Computed values

Calculations on C_Si-Si_C in 4H-SiC (4H structure, net charge 0, Cs-symmetric geometry) with PBEsol at r²SCAN's lattice yield an interatomic distance d_C–C from the defect C, averaged over 3 adjacent C atoms of 1.639 Å and a bond length r(Si–C) in the defect centre of 1.852 Å.